HSE gives a defect pair of O replacing C and N replacing C in 4H-SiC (No. 186) (most favourable atomic arrangement for each defect charge) (remark: not checked against measurements) a relaxation volume in charge state -1 with the Fermi level at the valence band maximum of 4.7 Å^3, a relaxation volume for q = -1, EF at the CBM of 4.4 Å^3, a dE_f/dε_∥ ((001) biaxial strain, tension positive, charge state -1, EF = E_VBM) of -239 meV/%, a dE_f/dε for uniaxial stress ∥ [100] (ε > 0 in tension, q = -1, EF = E_VBM, min. over orientations) of -152 meV/% and an upper limit over orientations of the formation energy vs. tensile strain slope, uniaxial stress along [100], charge -1, Fermi energy at the valence band edge of -50 meV/%.
HSE gives a defect pair of a H interstitial defect and C on a lattice site in Si (most favourable atomic arrangement for each defect charge) a V_rel (q = 0) of -10.3 Å^3, a slope of the defect formation energy versus biaxial strain in the (001) plane (tensile positive) for charge state 0 of 79 meV/%, a minimum ∂E_form/∂ε over orientations, uniaxial tension along [110] with lateral relaxation, charge state 0 of -19 meV/% and a strain derivative of the defect formation energy for uniaxial stress along [110] (tensile strain positive), charge state 0, maximum over defect orientations of 94 meV/%.
r²SCAN predicts that Os replacing Si in β-Si3N4 (No. 176) (most favourable atomic arrangement for each defect charge) (remark: not checked against measurements) has a relaxation volume in charge state -1 with the Fermi level at the valence band maximum of 8.0 Å^3 and a relaxation volume for q = -1, EF at the CBM of 5.7 Å^3.
HSE predicts that P on O's site in α-quartz SiO2 (P3221) (in its lowest form at each charge) (remark: not checked against measurements) has a V_rel (q = 0) of 23.9 Å^3.
r²SCAN gives Sn replacing In in InGaZnO4 (No. 10) (cation-ordered structure, lowest-energy configuration for each charge state) (remark: not checked against measurements) a relaxation volume in charge state +1 with the Fermi level at the valence band maximum of 0.8 Å^3, a relaxation volume for q = +1, EF at the CBM of 3.9 Å^3, a dE_f/dε_∥ ((001) biaxial strain, tension positive, charge state +1, EF = E_VBM) of 105 meV/% and a strain derivative of the defect formation energy under uniaxial tension along [100], charge state +1, Fermi level at the VBM of 24 meV/%.
RPBE gives vanadium on a lattice site in Pt (remark: the same calculation in PBEsol missed its lab check) a V_rel of -2.8 Å^3, a strain derivative of the formation energy under tensile biaxial strain in the (111) plane of 30 meV/% and a ∂E_form/∂ε for [100] uniaxial loading with free lateral relaxation, tensile strain positive of 7 meV/%.
GGA-PBEsol predicts that Ti replacing Al in B2 RuAl (remark: not checked against measurements) has a V_rel of 1.9 Å^3, a strain derivative of the formation energy under tensile biaxial strain in the (001) plane of -28 meV/% and a ∂E_form/∂ε for [100] uniaxial loading with free lateral relaxation, tensile strain positive of -9 meV/%.
GGA-PBEsol gives Sc on a lattice site in Mo (remark: this method missed its lab check) a V_rel of 2.6 Å^3, a strain derivative of the formation energy under tensile biaxial strain in the (110) plane of -49 meV/% and a ∂E_form/∂ε for [100] uniaxial loading with free lateral relaxation, tensile strain positive of -22 meV/%.
r²SCAN gives Cd on a lattice site in Cu (remark: the same calculation in PBEsol missed its lab check) a V_rel of 8.5 Å^3, a strain derivative of the formation energy under tensile biaxial strain in the (111) plane of -111 meV/% and a ∂E_form/∂ε for [100] uniaxial loading with free lateral relaxation, tensile strain positive of -15 meV/%.
DD-r2SCAN predicts that a defect pair of a F interstitial defect and F replacing N in GaN (most favourable atomic arrangement for each defect charge) (remark: not checked against measurements) has a relaxation volume in charge state +1 with the Fermi level at the valence band maximum of 12.6 Å^3, a relaxation volume for q = +1, EF at the CBM of 18.7 Å^3, a dE_f/dε_∥ ((001) biaxial strain, tension positive, charge state +1, EF = E_VBM) of -303 meV/%, a dE_f/dε for uniaxial stress ∥ [100] (ε > 0 in tension, q = +1, EF = E_VBM, min. over orientations) of -140 meV/% and an upper limit over orientations of the formation energy vs. tensile strain slope, uniaxial stress along [100], charge +1, Fermi energy at the valence band edge of -79 meV/%.
DD-r2SCAN gives Ti replacing Hf in hafnon (HfSiO4) (most favourable atomic arrangement for each defect charge) (remark: not checked against measurements) a relaxation volume in charge state -2 with the Fermi level at the valence band maximum of 6.6 Å^3 and a relaxation volume for q = -2, EF at the CBM of -1.2 Å^3.
r²SCAN predicts that Nb on Co's site in CoSi (P213) (remark: it's magnetic in only some functionals) has an Ω_rel (supercell size: 216 sites) of 14.6 Å^3, a minimum interatomic distance between the defect atom and Si of 2.40 Å, a Bader charge on the Nb point-defect atom of 0.81 e and a μ_Nb of the defect atom (local, > 0 if aligned with the cell moment) of 0.50 μB.
r²SCAN gives Si on the Pt site in Pt2Si (No. 139) an Ω_rel (supercell size: 216 sites) of 0.7 Å^3, a minimum interatomic distance between the defect atom and Si of 2.54 Å and a Bader charge on the Si point-defect atom of 0.43 e.
GGA-PBEsol gives B replacing C in rock salt TaC (remark: not checked against measurements) a V_rel of 1.7 Å^3, a strain derivative of the formation energy under tensile biaxial strain in the (001) plane of -62 meV/% and a ∂E_form/∂ε for [100] uniaxial loading with free lateral relaxation, tensile strain positive of -27 meV/%.
DD-r2SCAN gives a C interstitial defect in monoclinic HfO2 (No. 14) (most favourable atomic arrangement for each defect charge) (remark: not checked against measurements) a relaxation volume in charge state +2 with the Fermi level at the valence band maximum of 4.3 Å^3, a relaxation volume for q = +2, EF at the CBM of 6.8 Å^3, a dE_f/dε_∥ ((001) biaxial strain, tension positive, charge state +2, EF = E_VBM) of -129 meV/% and a strain derivative of the defect formation energy under uniaxial tension along [100], charge state +2, Fermi level at the VBM of 11 meV/%.
HSE gives a defect pair of the O self-interstitial and the O self-interstitial in β-Ga2O3 (most favourable atomic arrangement for each defect charge) (remark: not checked against measurements) a relaxation volume in charge state -2 with the Fermi level at the valence band maximum of 14.9 Å^3, a relaxation volume for q = -2, EF at the CBM of 0.1 Å^3, a dE_f/dε_∥ ((001) biaxial strain, tension positive, charge state -2, EF = E_VBM) of -158 meV/% and a strain derivative of the defect formation energy under uniaxial tension along [100], charge state -2, Fermi level at the VBM of 4 meV/%.
RPBE gives Be replacing Ni in MnP-type NiSi (remark: not checked against measurements) a V_rel of -0.4 Å^3, a strain derivative of the formation energy under tensile biaxial strain in the (001) plane of -30 meV/% and a ∂E_form/∂ε for [100] uniaxial loading with free lateral relaxation, tensile strain positive of 19 meV/%.
r²SCAN gives a defect pair of a Ti vacancy and Si replacing Ti in anatase TiO2 (No. 141) (at the global minimum of its migration energy profile) (remark: a rival form or path lies close; an unsure charge correction; not checked against measurements) a relaxation volume in charge state -4 with the Fermi level at the valence band maximum of -5.0 Å^3 and a relaxation volume for q = -4, EF at the CBM of -2.8 Å^3.
HSE gives a Cl interstitial defect in theta-Al2O3 (at the global minimum of its migration energy profile) (remark: not checked against measurements) a relaxation volume in charge state -1 with the Fermi level at the valence band maximum of 16.8 Å^3 and a relaxation volume for q = -1, EF at the CBM of 9.6 Å^3.
GGA-PBEsol gives an Ag interstitial defect in MgO (at the global minimum of its migration energy profile) (remark: a rival form or path lies close; not checked against measurements) a relaxation volume in charge state +1 with the Fermi level at the valence band maximum of 32.2 Å^3 and a relaxation volume for q = +1, EF at the CBM of 42.0 Å^3.
r²SCAN gives a vacant Ru site at the coherent twin boundary lying on the (10-11) plane in Ru (No. 194) a relaxation volume at a bulk-like site far from the fault plane of -4.1 Å^3.
HSE predicts that a defect pair of an O vacancy and N replacing O in hexagonal La2O3 (No. 164) (most favourable atomic arrangement for each defect charge) (remark: not checked against measurements) has a V_rel (q = 0) of 6.6 Å^3.
HSE predicts that a defect pair of a H interstitial defect and C replacing B in cubic BN (most favourable atomic arrangement for each defect charge) (remark: not checked against measurements) has a relaxation volume in charge state +1 with the Fermi level at the valence band maximum of 4.2 Å^3, a relaxation volume for q = +1, EF at the CBM of 4.7 Å^3, a dE_f/dε_∥ ((001) biaxial strain, tension positive, charge state +1, EF = E_VBM) of -164 meV/%, a dE_f/dε for uniaxial stress ∥ [110] (ε > 0 in tension, q = +1, EF = E_VBM, min. over orientations) of -183 meV/% and an upper limit over orientations of the formation energy vs. tensile strain slope, uniaxial stress along [110], charge +1, Fermi energy at the valence band edge of 18 meV/%.
GGA-PBEsol predicts that a Zn interstitial defect in ordered Hf0.5Zr0.5O2 (No. 7) (atomically ordered alloy, minimum-energy site along the migration pathway) (remark: a rival form or path lies close; not checked against measurements) has a relaxation volume in charge state +2 with the Fermi level at the valence band maximum of 11.1 Å^3 and a relaxation volume for q = +2, EF at the CBM of 15.6 Å^3.
r²SCAN gives Sn on Al's site in Al (Fm-3m) an Ω_rel (supercell size: 216 sites) of 11.5 Å^3 and a minimum interatomic distance between the defect atom and Al of 2.91 Å.
r²SCAN predicts that off-center O on the Pd site in Pd2Al3 (No. 164) has an Ω_rel (supercell size: 180 sites) of -1.1 Å^3, a minimum interatomic distance between the defect atom and Al of 1.78 Å, an off-centre displacement of the O defect atom from its site of 1.25 Å and a Bader charge on the O point-defect atom of -1.83 e.
r²SCAN gives Ti replacing Zr in m-ZrO2 (most favourable atomic arrangement for each defect charge) (remark: not checked against measurements) a V_rel (q = 0) of -5.3 Å^3, a slope of the defect formation energy versus biaxial strain in the (001) plane (tensile positive) for charge state 0 of 112 meV/% and a strain derivative of the defect formation energy under uniaxial tension along [100], charge state 0 of 28 meV/%.
r²SCAN predicts that interstitial S in NiAl (Pm-3m) has an Ω_rel (supercell size: 216 sites) of 24.7 Å^3 and a minimum interatomic distance between the defect atom and Ni of 2.08 Å.
DD-r2SCAN gives a defect pair of a N vacancy and Li replacing Al in AlN (most favourable atomic arrangement for each defect charge) (remark: not checked against measurements) a relaxation volume in charge state -1 with the Fermi level at the valence band maximum of 0.7 Å^3, a relaxation volume for q = -1, EF at the CBM of -6.3 Å^3, a dE_f/dε_∥ ((001) biaxial strain, tension positive, charge state -1, EF = E_VBM) of -149 meV/%, a dE_f/dε for uniaxial stress ∥ [100] (ε > 0 in tension, q = -1, EF = E_VBM, min. over orientations) of -62 meV/% and an upper limit over orientations of the formation energy vs. tensile strain slope, uniaxial stress along [100], charge -1, Fermi energy at the valence band edge of -36 meV/%.
r²SCAN gives a defect pair of a Zn vacancy and Li replacing Zn in ZnO (most favourable atomic arrangement for each defect charge) (remark: not checked against measurements) a relaxation volume in charge state -2 with the Fermi level at the valence band maximum of -3.3 Å^3, a relaxation volume for q = -2, EF at the CBM of -6.6 Å^3, a dE_f/dε_∥ ((001) biaxial strain, tension positive, charge state -2, EF = E_VBM) of 35 meV/%, a dE_f/dε for uniaxial stress ∥ [100] (ε > 0 in tension, q = -2, EF = E_VBM, min. over orientations) of 7 meV/% and an upper limit over orientations of the formation energy vs. tensile strain slope, uniaxial stress along [100], charge -2, Fermi energy at the valence band edge of 14 meV/%.
DD-r2SCAN gives a defect pair of a H interstitial defect and Ga replacing Sn in rutile SnO2 (most favourable atomic arrangement for each defect charge) (remark: not checked against measurements) a relaxation volume in charge state +1 with the Fermi level at the valence band maximum of -1.0 Å^3 and a relaxation volume for q = +1, EF at the CBM of 7.6 Å^3.
HSE predicts that Co on In's site in bixbyite In2O3 (Ia-3) (in its lowest form at each charge) (remark: not checked against measurements) has a relaxation volume in charge state -1 with the Fermi level at the valence band maximum of -3.3 Å^3 and a relaxation volume for q = -1, EF at the CBM of -9.2 Å^3.